First-principles data

Ga3SeS2, Pb replacing Ga (site 4 of 6) in a sheet, 1 in 18; r2SCAN; substitution energy 2.17 eV
Sr3Pd7Al2 in C2/m, neutral Al-on-Sr antisite (16-fold site), 36-atom cell; r2SCAN; mean outward shift of the defect site's first shell of neighbours -0.050 Å; largest shift of a host atom 0.535 Å
Ba3TaTi2O9 in P-3m1; SevenNet-0 (machine-learned potential); transverse speed of sound in a polycrystal 3.414 km/s; elastic Debye temperature 474.3 K
BaHfP2 in R-3m; mTASK; density of states within about 0.2 eV of the Fermi level 0.040 states/eV per atom
Bi4V2O11 in P-1, neutral O vacancy (site 5 of 6), 34-atom cell; r2SCAN+D3(BJ); net spin moment of the cell 2 μB; largest spin moment on one atom 1.462 μB
ScGe3 in Cmcm; r2SCAN+SOC; density of states within about 0.4 eV of the Fermi level 0.324 states/eV per atom
IrWO5 in Amm2, neutral Ir-site vacancy, 28-atom cell, from the pure elements; PBEsol; formation energy 1.62 eV
SrCaAg in I4mm, (110) surface, 10.7 Å film; PBEsol; surface energy 0.51 J/m²